Calculated properties

S3 Sn1 Zn1 (space group No. 148); r2SCAN; theoretical density: 4.211 g cm⁻³; average distance from each atom to its closest neighbor: 2.327 Å; unit-cell parameter a: 6.381 Å; unit-cell edge length c: 18.80 Å; ⟨d⟩ from the S site to its 4 NNs: 2.732 Å
Al4 Ni1 Pt2 Rh1 (space group No. 65); r2SCAN; theoretical density: 10.18 g cm⁻³; average distance from each atom to its closest neighbor: 2.552 Å; unit-cell parameter a: 6.061 Å; b lattice parameter: 12.13 Å; unit-cell edge length c: 2.927 Å; ⟨d⟩ from the Rh site to its 14 NNs: 2.752 Å
Mg3 O4 Sn1 (space group No. 115); HSE06; theoretical density: 3.928 g cm⁻³; average distance from each atom to its closest neighbor: 2.029 Å; unit-cell parameter a: 3.316 Å; unit-cell edge length c: 9.826 Å; ⟨d⟩ from the Sn site to its 4 NNs: 2.318 Å
Au2 In2 Mg1 Sr1 (space group No. 164); r2SCAN; theoretical density: 8.376 g cm⁻³; average distance from each atom to its closest neighbor: 2.917 Å; unit-cell parameter a: 4.711 Å; unit-cell edge length c: 7.588 Å; ⟨d⟩ from the In site to its 7 NNs: 2.933 Å
Ge1 Sc4 Si3 Ti4 (space group No. 107); r2SCAN; theoretical density: 4.013 g cm⁻³; average distance from each atom to its closest neighbor: 2.732 Å; unit-cell parameter a: 5.498 Å; unit-cell edge length c: 14.46 Å; average distance from Si to its 9 nearest neighbors: 2.767 Å; average distance from Ge to its 9 nearest neighbors: 2.781 Å
CaMg3Te4 (space group P-43m); r2SCAN; theoretical density: 3.568 g cm⁻³; average distance from each atom to its closest neighbor: 2.844 Å; unit-cell parameter a: 6.620 Å; average distance from Mg to its 4 nearest neighbors: 2.818 Å; average distance from Ca to its 4 nearest neighbors: 3.025 Å
Ag2LiRhH6 (space group P-3m1); r2SCAN; theoretical density: 4.570 g cm⁻³; average distance from each atom to its closest neighbor: 1.747 Å; unit-cell parameter a: 5.163 Å; unit-cell edge length c: 5.220 Å; average distance from Ag to its 9 nearest neighbors: 2.576 Å
Al1 In3 Sb4 (space group No. 121); r2SCAN; theoretical density: 5.299 g cm⁻³; average distance from each atom to its closest neighbor: 2.741 Å; unit-cell parameter a: 6.457 Å; unit-cell edge length c: 12.90 Å; ⟨d⟩ from the Sb site to its 4 NNs: 2.797 Å
Mo1 Nb3 S5 Se3 (space group No. 156); r²SCAN+D3(BJ); theoretical density: 5.305 g cm⁻³; average distance from each atom to its closest neighbor: 2.485 Å; unit-cell parameter a: 3.337 Å; unit-cell edge length c: 25.05 Å; ⟨d⟩ from the Nb site to its 6 NNs: 2.522 Å
Cu2InGaS4 (space group I-4); r2SCAN; theoretical density: 4.063 g cm⁻³; average distance from each atom to its closest neighbor: 2.207 Å; unit-cell parameter a: 5.440 Å; unit-cell edge length c: 12.15 Å; ⟨d⟩ from the S site to its 3 NNs: 2.326 Å
CaMgAsI (space group R-3m); HSE06+D3; theoretical density: 3.728 g cm⁻³; average distance from each atom to its closest neighbor: 2.870 Å; unit-cell parameter a: 4.360 Å; unit-cell edge length c: 43.21 Å; ⟨d⟩ from the As site to its 7 NNs: 2.840 Å
Cs2 Ir1 Na1 O6 (space group No. 225); HSE06; theoretical density: 5.769 g cm⁻³; average distance from each atom to its closest neighbor: 2.161 Å; unit-cell parameter a: 8.726 Å; ⟨d⟩ from the Na site to its 6 NNs: 2.523 Å
dipotassium ditelluride (space group No. 55); r2SCAN; theoretical density: 3.836 g cm⁻³; average distance from each atom to its closest neighbor: 3.170 Å; unit-cell parameter a: 5.619 Å; b lattice parameter: 10.83 Å; unit-cell edge length c: 4.743 Å; ⟨d⟩ from the K site to its 11 NNs: 3.682 Å
Ac4 Br1 Cl1 N2 O2 (space group No. 21); r2SCAN; theoretical density: 7.273 g cm⁻³; average distance from each atom to its closest neighbor: 2.701 Å; unit-cell parameter a: 6.020 Å; b lattice parameter: 13.65 Å; unit-cell edge length c: 6.020 Å; average distance from Br to its 22 nearest neighbors: 4.015 Å
Al1 Ga1 Nb6 (space group No. 200); r2SCAN; theoretical density: 7.856 g cm⁻³; average distance from each atom to its closest neighbor: 2.637 Å; unit-cell parameter a: 5.171 Å; ⟨d⟩ from the Al site to its 12 NNs: 2.883 Å
Cd1 F6 Pb1 (space group No. 148); r2SCAN; theoretical density: 5.767 g cm⁻³; average distance from each atom to its closest neighbor: 2.095 Å; smallest first-neighbour distance of fluorine: 2.077 Å; largest F–ligand distance in the first coordination shell: 2.222 Å
Mo1 Ru1 Ti2 (space group No. 225); r2SCAN; theoretical density: 8.086 g cm⁻³; average distance from each atom to its closest neighbor: 2.693 Å; unit-cell parameter a: 6.219 Å; ⟨d⟩ from the Ti site to its 8 NNs: 2.693 Å
La4 O2 S3 Te1 (space group No. 8); r2SCAN; theoretical density: 5.576 g cm⁻³; average distance from each atom to its closest neighbor: 2.624 Å; unit-cell parameter a: 13.60 Å; b lattice parameter: 6.049 Å; unit-cell edge length c: 6.698 Å; lattice angle β of the conventional cell: 118.7 degrees
Rh1 Sr2 Zn1 (space group No. 160); r2SCAN; theoretical density: 4.391 g cm⁻³; average distance from each atom to its closest neighbor: 2.857 Å; unit-cell parameter a: 4.334 Å; unit-cell edge length c: 23.96 Å; ⟨d⟩ from the Rh site to its 3 NNs: 2.502 Å
Ba2 Cd1 Ga2 O6 (space group No. 12); r2SCAN; theoretical density: 5.825 g cm⁻³; average distance from each atom to its closest neighbor: 1.986 Å; unit-cell parameter a: 10.27 Å; b lattice parameter: 5.964 Å; unit-cell edge length c: 6.452 Å; lattice angle β of the conventional cell: 116.1 degrees
Ge1 Se5 Sr4 (space group No. 79); HSE06; theoretical density: 4.573 g cm⁻³; average distance from each atom to its closest neighbor: 2.937 Å; unit-cell parameter a: 9.763 Å; unit-cell edge length c: 6.232 Å; ⟨d⟩ from the Sr site to its 6 NNs: 3.117 Å
Cu1 In1 Pt2 (space group No. 65); PBEsol; theoretical density: 15.46 g cm⁻³; average distance from each atom to its closest neighbor: 2.746 Å; unit-cell parameter a: 5.671 Å; b lattice parameter: 7.362 Å; unit-cell edge length c: 2.926 Å; ⟨d⟩ from the In site to its 12 NNs: 2.791 Å
Cd3 Mg6 Zn1 (space group No. 8); r2SCAN; theoretical density: 4.208 g cm⁻³; average distance from each atom to its closest neighbor: 2.791 Å; unit-cell parameter a: 7.414 Å; b lattice parameter: 8.039 Å; unit-cell edge length c: 7.411 Å; lattice angle β of the conventional cell: 101.5 degrees
Ac1 K2 La1 Te4 (space group No. 10); r2SCAN; theoretical density: 4.888 g cm⁻³; average distance from each atom to its closest neighbor: 3.355 Å; unit-cell parameter a: 8.286 Å; b lattice parameter: 4.785 Å; unit-cell edge length c: 8.632 Å; lattice angle β of the conventional cell: 108.7 degrees
FrRbNa2OBr2 (space group I4mm); r2SCAN; theoretical density: 4.155 g cm⁻³; average distance from each atom to its closest neighbor: 2.748 Å; unit-cell parameter a: 4.833 Å; average distance from Na to its 2 nearest neighbors: 2.416 Å
B1 In1 N4 Sc2 (space group No. 160); r2SCAN; theoretical density: 5.513 g cm⁻³; average distance from each atom to its closest neighbor: 2.137 Å; unit-cell parameter a: 3.084 Å; unit-cell edge length c: 29.79 Å; ⟨d⟩ from the B site to its 6 NNs: 2.017 Å
Al1 Ge1 O8 Sc3 (space group No. 8); r2SCAN; theoretical density: 4.103 g cm⁻³; average distance from each atom to its closest neighbor: 1.929 Å; unit-cell parameter a: 11.77 Å; b lattice parameter: 3.019 Å; unit-cell edge length c: 9.888 Å; lattice angle β of the conventional cell: 123.3 degrees
Sc2Ru3Ga (space group Cmmm); r2SCAN; theoretical density: 8.389 g cm⁻³; average distance from each atom to its closest neighbor: 2.667 Å; unit-cell parameter a: 4.326 Å; b lattice parameter: 13.18 Å; unit-cell edge length c: 3.213 Å; ⟨d⟩ from the Ga site to its 8 NNs: 2.676 Å
B1 In1 Nb1 Ti2 (space group No. 123); r2SCAN; theoretical density: 6.363 g cm⁻³; average distance from each atom to its closest neighbor: 2.346 Å; unit-cell parameter a: 4.317 Å; unit-cell edge length c: 4.401 Å; ⟨d⟩ from the Nb site to its 2 NNs: 2.200 Å
dichromium nitride (space group No. 194); r2SCAN; theoretical density: 7.110 g cm⁻³; average distance from each atom to its closest neighbor: 1.980 Å; unit-cell parameter a: 2.627 Å; unit-cell edge length c: 9.223 Å; ⟨d⟩ from the Cr site to its 3 NNs: 1.980 Å [measured: Cr2N (hexagonal, P-31m): density = 6.51 g/cm³ (theoretical density)]
Cl1 O1 Sr1 (space group No. 12); HSE06+D3; theoretical density: 3.671 g cm⁻³; average distance from each atom to its closest neighbor: 2.284 Å; unit-cell parameter a: 6.567 Å; b lattice parameter: 5.011 Å; unit-cell edge length c: 7.662 Å; lattice angle β of the conventional cell: 93.68 degrees
Cs2ThSnS4 (space group P2/m); r2SCAN; theoretical density: 4.867 g cm⁻³; average distance from each atom to its closest neighbor: 2.994 Å; unit-cell parameter a: 7.441 Å; b lattice parameter: 4.268 Å; unit-cell edge length c: 8.359 Å; lattice angle β of the conventional cell: 106.8 degrees